formula  space group  theory  result
orthorhombic LaRhSi₂  Pnma, #62  DFT (r2SCAN)  resistivity × MFP, worst axis 58.9 ×10⁻¹⁶ Ω m²
BaRuSi  Cmcm  r2SCAN+rVV10  resistivity × MFP, worst axis 39.9 ×10⁻¹⁶ Ω m²; transport spin polarization P_t 24 %
UTc2Cu  P4/mmm  DFT (r2SCAN)  resistivity × MFP, worst axis 11.3 ×10⁻¹⁶ Ω m²
Sc5Hf2Zr5  P-1  DFT (r2SCAN)  resistivity × MFP, worst axis 26.8 ×10⁻¹⁶ Ω m²
tetragonal CaMg₈Zn₄  I4/mmm, #139  DFT (r2SCAN)  resistivity × MFP, worst axis 16.9 ×10⁻¹⁶ Ω m²
tetragonal Sc₂CoCu  P4/mmm, #123  DFT (r2SCAN)  resistivity × MFP, worst axis 10.8 ×10⁻¹⁶ Ω m²; transport spin polarization P_t 52 %
orthorhombic Tc₂Ru₅Ir  Amm2, #38  DFT (r2SCAN)  resistivity × MFP, worst axis 9.34 ×10⁻¹⁶ Ω m²
tetragonal Pd₂AuO₄  I4₁/a, #88  DFT (r2SCAN)  resistivity × MFP, worst axis 901 ×10⁻¹⁶ Ω m²
monoclinic Pd₈PtZn₂  C2/m, #12  DFT (r2SCAN)  resistivity × MFP, worst axis 15.5 ×10⁻¹⁶ Ω m²
hexagonal Sc₂Ir₃Ga  P6₃/mmc, #194  DFT (r2SCAN)  resistivity × MFP, worst axis 24.1 ×10⁻¹⁶ Ω m²
orthorhombic TiCu₆Zn₅  Cmmm, #65  DFT (r2SCAN)  resistivity × MFP, worst axis 27.1 ×10⁻¹⁶ Ω m²
tetragonal CaPt₂GaAl  I-4m2, #119  DFT (r2SCAN)  resistivity × MFP, worst axis 21.7 ×10⁻¹⁶ Ω m²
Y6Au2N  P21/c  DFT (r2SCAN)  resistivity × MFP, worst axis 45.3 ×10⁻¹⁶ Ω m²
orthorhombic Zr₂Ir₃Si₄  Cmce, #64  DFT (r2SCAN)  resistivity × MFP, worst axis 42.0 ×10⁻¹⁶ Ω m²
γ-TiAl  -  DFT (r2SCAN)  resistivity × MFP, worst axis 13.8 ×10⁻¹⁶ Ω m²
AlAm3O5  I4/mcm  DFT (r2SCAN)  resistivity × MFP, worst axis 144 ×10⁻¹⁶ Ω m²; transport spin polarization P_t 100 %
trigonal Ba₃Ag₂PuO₉  P-3m1, #164  DFT (r2SCAN)  resistivity × MFP, worst axis 524 ×10⁻¹⁶ Ω m²
monoclinic Y₆SbS₅  C2/m, #12  DFT (r2SCAN)  resistivity × MFP, worst axis 23.8 ×10⁻¹⁶ Ω m²
tetragonal CaPt₃Si  I4mm, #107  DFT (r2SCAN)  resistivity × MFP, worst axis 35.9 ×10⁻¹⁶ Ω m²
monoclinic Ba₃Au₃Al  C2/m, #12  DFT (r2SCAN)  resistivity × MFP, worst axis 50.3 ×10⁻¹⁶ Ω m²
Sc5Ir2  C2/c  DFT (r2SCAN)  resistivity × MFP, worst axis 61.7 ×10⁻¹⁶ Ω m²
orthorhombic La₆NiZn₅  Immm, #71  DFT (r2SCAN)  resistivity × MFP, worst axis 24.5 ×10⁻¹⁶ Ω m²
tetragonal Sc₅Rh₄Ga  P4/mmm, #123  DFT (r2SCAN)  resistivity × MFP, worst axis 23.3 ×10⁻¹⁶ Ω m²
monoclinic Au₈Ge₂Bi  C2/m, #12  DFT (r2SCAN)  resistivity × MFP, worst axis 21.5 ×10⁻¹⁶ Ω m²
monoclinic Rb₇Au₄Br  Cm, #8  DFT (r2SCAN)  resistivity × MFP, worst axis 171 ×10⁻¹⁶ Ω m²
orthorhombic Li₁₃Si₄  Pbam, #55  DFT (r2SCAN)  resistivity × MFP, worst axis 158 ×10⁻¹⁶ Ω m²
Sc2NiAg  P4/mmm  DFT (r2SCAN)  resistivity × MFP, worst axis 8.52 ×10⁻¹⁶ Ω m²
monoclinic La₂Au₂Ga₃  C2/m, #12  DFT (r2SCAN)  resistivity × MFP, worst axis 19.2 ×10⁻¹⁶ Ω m²
hexagonal ScCo₃Ru₃P₄  P-6m2, #187  DFT (r2SCAN)  resistivity × MFP, worst axis 60.6 ×10⁻¹⁶ Ω m²
orthorhombic Sr₂Ir₃  Cmce, #64  DFT (r2SCAN)  resistivity × MFP, worst axis 309 ×10⁻¹⁶ Ω m²
orthorhombic Mn₅Rh₆Zn  Immm, #71  DFT (r2SCAN)  resistivity × MFP, worst axis 31.4 ×10⁻¹⁶ Ω m²
orthorhombic CoInPaS₃  Cmcm, #63  DFT (r2SCAN)  resistivity × MFP, worst axis 638 ×10⁻¹⁶ Ω m²; transport spin polarization P_t -100 %